HSE06 with spin–orbit coupling run on CdS/In0.25Al0.75As on InP(110) (remark: this method failed a lab check: barrier for electrons) finished: electron barrier from the first layer into the second = 0.848 eV
HSE06 with spin–orbit coupling run on In0.9375Al0.0625As0.3125Sb0.6875/GaAs0.25P0.0625Sb0.6875 heterojunction, coherently strained to (001)-oriented Al0.6875Ga0.3125Sb finished: electron barrier from the first layer into the second = 0.021 eV, hole barrier from the first layer into the second = 0.038 eV, calculated first layer's gap = 0.135 eV, calculated second layer's gap = 0.195 eV
a dielectric-dependent hybrid with spin–orbit coupling run on KTaO3/Ba0.5Ca0.5Hf0.5Ti0.5O3 heterojunction, coherently strained to (001)-oriented Ba0.5Ca0.5Hf0.5Ti0.5O3 (remark: this method failed a lab check: barrier for electrons) finished: electron barrier from the first layer into the second = 0.750 eV
HSE06 with spin–orbit coupling run on Zn0.8125Hg0.1875Se/ZnTe0.5625S0.4375 heterojunction, coherently strained to (001)-oriented ZnSe finished: electron barrier from the first layer into the second = 0.804 eV, hole barrier from the first layer into the second = -0.486 eV, calculated first layer's gap = 1.659 eV, calculated second layer's gap = 1.977 eV